Computed values

We ran HSE06+SOC on BaGa2H2 [P-3m1, No. 164] and found that its conductivity-to-relaxation-time ratio (undoped, a direction, 300 K) is 20 ×10¹⁸ per Ω m s, its conductivity-to-relaxation-time ratio (undoped, a direction, 600 K) is 23 ×10¹⁸ per Ω m s, its conductivity-to-relaxation-time ratio (undoped, a direction, 900 K) is 27 ×10¹⁸ per Ω m s, its ratio of c-axis electrical conductivity to relaxation time at 300 K without doping is 13 ×10¹⁸ per Ω m s, its ratio of c-axis electrical conductivity to relaxation time at 600 K without doping is 14 ×10¹⁸ per Ω m s and its ratio of c-axis electrical conductivity to relaxation time at 900 K without doping is 17 ×10¹⁸ per Ω m s.

We ran r2SCAN+SOC on ZrSn2Se4 [Pbam, No. 55] (remark: The undoped crystal's own electrons and holes change the coefficient by 10 μV/K or more up to 10¹⁸ per cm³ at 600 K and up to 10¹⁹ at 900 K, and the second set's often at heavier doping and lower temperature too. Those values hang on the gap, and on giving electrons and holes the same relaxation time. r2SCAN usually makes a gap too narrow. HSE06 gives these bands a gap of 0.99 eV) and found that its conductivity-to-relaxation-time ratio (undoped, a direction, 600 K) is 0.011 ×10¹⁸ per Ω m s, its conductivity-to-relaxation-time ratio (undoped, a direction, 900 K) is 0.15 ×10¹⁸ per Ω m s, its b-axis electrical conductivity per relaxation time σ/τ of the undoped material at 600 K is 0.0036 ×10¹⁸ per Ω m s, its b-axis electrical conductivity per relaxation time σ/τ of the undoped material at 900 K is 0.052 ×10¹⁸ per Ω m s, its ratio of c-axis electrical conductivity to relaxation time at 600 K without doping is 0.024 ×10¹⁸ per Ω m s and its ratio of c-axis electrical conductivity to relaxation time at 900 K without doping is 0.40 ×10¹⁸ per Ω m s.

When MgHg2Te3 [Cmc2_1, No. 36] is calculated with HSE06+SOC, the undoped electrical conductivity over relaxation time at 600 K is 0.00092 ×10¹⁸ per Ω m s and the undoped electrical conductivity over relaxation time at 900 K is 0.025 ×10¹⁸ per Ω m s.

When BiCuO2 [C2/m] is calculated with r2SCAN+SOC (remark: The undoped crystal's own electrons and holes change the coefficient by 10 μV/K or more up to 10¹⁹ per cm³ at 900 K, and the second set's often at heavier doping and lower temperature too. Those values, of which some even have their sign reversed, hang on the gap, and on giving electrons and holes the same relaxation time. r2SCAN usually makes a gap too narrow. HSE06 gives these bands a gap of 1.86 eV), the undoped electrical conductivity over relaxation time at 600 K is 0.0010 ×10¹⁸ per Ω m s and the undoped electrical conductivity over relaxation time at 900 K is 0.041 ×10¹⁸ per Ω m s.

When CaZn2P2 [P-3m1, No. 164] is calculated with HSE06+SOC, the conductivity-to-relaxation-time ratio (undoped, a direction, 900 K) is 0.0013 ×10¹⁸ per Ω m s and the ratio of c-axis electrical conductivity to relaxation time at 900 K without doping is 0.00048 ×10¹⁸ per Ω m s.

We ran HSE06+SOC on BaSr3Sb2O [I4mm, No. 107] and found that its undoped electrical conductivity over relaxation time at 600 K is 6.4e-05 ×10¹⁸ per Ω m s and its undoped electrical conductivity over relaxation time at 900 K is 0.0043 ×10¹⁸ per Ω m s.

We ran DFT-HSE06 on TlDySe2 [R-3m, No. 166] and found that its undoped electrical conductivity over relaxation time at 900 K is 0.00026 ×10¹⁸ per Ω m s.

When Ge5TeSe4 [C2/m] is calculated with HSE06+SOC, the undoped electrical conductivity over relaxation time at 300 K is 0.0029 ×10¹⁸ per Ω m s, the undoped electrical conductivity over relaxation time at 600 K is 0.24 ×10¹⁸ per Ω m s and the undoped electrical conductivity over relaxation time at 900 K is 1.5 ×10¹⁸ per Ω m s.